Computed values

| Formula | Symmetry | Theory | Result |
|---|---|---|---|
| Ca2NiPt2 intermetallic | Immm | r2SCAN | elastic constant (C44) 26.9 GPa; elastic constant (C55) 21.5 GPa; elastic constant (C66) 55.7 GPa |
| CaScHfIr2 intermetallic | I-4m2 | r2SCAN | volume 21.7 Å³/atom |
| Pt5Be4Zn intermetallic | P4/mmm | r2SCAN | states at the Fermi level 0.15 per eV per atom |
| Sc4CoIr2Zn intermetallic | R-3m | r2SCAN | electrons per atom (filled shells, Zn 3d) 9.9; band centre from the Fermi level (filled shells, Zn 3d) -7.49 eV |
| CeNiIn | P-62m | r2SCAN | electrons per atom (filled shells, In 5s) 1.1; band centre from the Fermi level (filled shells, In 5s) -5.68 eV; electrons per atom (filled shells, In 5p) 2.1; band centre from the Fermi level (filled shells, In 5p) -2.21 eV |
| sodium silver nickel chloride NaAg2NiCl6 | P1 | HSE06 | calculated least direct gap 0.72 eV |
| gadolinium palladium aluminum germanide Gd3PdAl3Ge2 | P-62m | r2SCAN | mean Bader basin volume (Gd) 18.1 Å³; mean Bader basin volume (Pd) 29.1 Å³; mean Bader basin volume (Al) 13.8 Å³; mean Bader basin volume (Ge) 28.7 Å³ |
| sodium gallium protactinium sulfide Na2GaPaS5 | Cmc2_1 | r2SCAN+rVV10 | nearest neighbours (Ga–S) 2.15 Å; nearest neighbours (Pa–S) 2.47 Å; nearest neighbours (Na–S) 2.82 Å |